Computed values

ordered W0.75Mo0.25S0.25Se1.75 (Pm), Va_Se^{×} defect (site 2 of 7), 24 atoms per supercell, pure elements as reference; HSE06 hybrid DFT (remark: doubtful: it includes the strain energy of another functional's geometry); energy of formation: 3.26 eV
BaCo2Ge2 (I4/mmm); PBEsol+DMFT; largest screened d-shell local moment in the paramagnetic phase: 0.119 μB; maximum instantaneous local moment of a d shell: 1.398 μB; effective mass enhancement: 1.263
Na3Ca2BiO6 (Fddd), (001) surface, 10.0 Å film; DFT (PBEsol); ionization potential: 4.25 eV
SrTiF5 (C2/c), F_i^{×} defect, 28-atom simulation cell; mBEEF; total spin moment ms of the cell: 3 μB; maximum spin magnetic moment on a single atom: 0.908 μB
Ag25Ge2 (R-3m), far configuration; DFT-LDA (remark: doubtful: it includes the strain energy of another functional's geometry); pair association energy (negative favors association): -0.065 eV
ordered Mg0.2Cd0.8Se0.4Te0.6 (Cm); HSE06 hybrid DFT; unit-cell parameter a: 14.93 Å; b: 4.511 Å; c lattice constant: 11.03 Å
ordered Ba0.5Ca0.5RuO4 (P-1), N_O defect (4-fold site), 1-in-24 replacement; mTASK; total spin moment ms of the cell: 11 μB; maximum spin magnetic moment on a single atom: 1.184 μB
Mg3BN3 (P63/mmc), Hf substituting for Mg (3-fold site), 1 in 18; DFT-LDA; maximum spin magnetic moment on a single atom: 0.000 μB
ordered Sc0.25Al0.75N (P3m1), Hg_Al defect (site 4 of 6), 1-in-18 replacement; DFT (PBEsol) (remark: doubtful: the moment doesn't fit the electron count, so bands are partly filled on this k-mesh); total spin moment ms of the cell: 0.840 μB; maximum spin magnetic moment on a single atom: 0.142 μB
BaIr2As2 (I4/mmm); HSE06 hybrid DFT (remark: doubtful: it includes the strain energy of another functional's geometry); ΔEf: -0.79 eV/atom
MgY3Ag4 (P4/mmm); DFT (PBEsol); mean density of states in a window of roughly ±0.4 eV centred on EF: 0.743 states/eV per atom
Ti5Ge3 (P63/mcm), Pb_Ge defect, 1-in-12 replacement; TM (remark: doubtful: it includes the strain energy of another functional's geometry); energy of substitution: 2.38 eV
NbTe5 (Cmcm), Hf_Nb defect, 1-in-6 replacement; TM (remark: doubtful: it includes the strain energy of another functional's geometry); energy of substitution: -1.22 eV
Zn12In (C2/m), Va_Zn^{×} defect (site 3 of 3), 26-atom simulation cell; DFT-LDA; mean density of states in a window of roughly ±0.4 eV centred on EF: 0.319 states/eV per atom
Ni2MoGe3 (Pmc21); PET-OMat-S (machine-learned potential) (remark: without LO-TO splitting); highest optical phonon frequency at Γ: 299 cm⁻¹
Sc2GeTe4 (C2/m), Pb_Ge defect, 1-in-5 replacement; AM05; theoretical max. energy gap near EF: 0.284 eV; theoretical occupied-unoccupied gap: 0.284 eV
UCuBi2 (P4/nmm), (100) surface, 6.8 Å film; HISS (remark: not the ground state); theoretical bandgap energy: 0.00 eV
ScHfZr2N (P2/m), Sn_Zr defect, 1-in-12 replacement; HSE06 hybrid DFT; energy of substitution: 0.97 eV
Fr2RbNbTe4 (100) (I-42m), 18.4 Å thick film; HSE06 hybrid DFT; minimum interatomic distance: 2.592 Å
Mg2Y (001) (I41/amd), 13.8 Å thick film; HSE06 hybrid DFT; theoretical bandgap energy: 0.00 eV
CsAgCdTe2 (I-4m2), (100) surface, 9.1 Å film; DFT (PBEsol); ionization potential: 4.27 eV
Rb2CoF4 (I4/mmm); MACE-MPA-0 (machine-learned potential); atomic volume: 18.1 Å³/atom
Ti3Nb3Ge2Si (P-62m); PET-OMAD-S (machine-learned potential); elastic tensor component C44: 89.07 GPa; VRH Poisson's ratio: 0.280; polycrystalline longitudinal sound velocity: 6.127 km s⁻¹; vt (polycrystal): 3.386 km s⁻¹; elastic-constant Debye temperature TD: 446.1 K
SrSnP2O8 (P-3), H_i^{×} defect, 36-atom simulation cell; HSE06 hybrid DFT; theoretical max. energy gap near EF: 3.124 eV; theoretical occupied-unoccupied gap: 1.346 eV; total spin moment ms of the cell: 1 μB; maximum spin magnetic moment on a single atom: 0.263 μB [expt.: undoped SrSnP2O8 (phase not stated): optical gap = 3.76 eV (UV absorption edge, UV-Vis absorption)]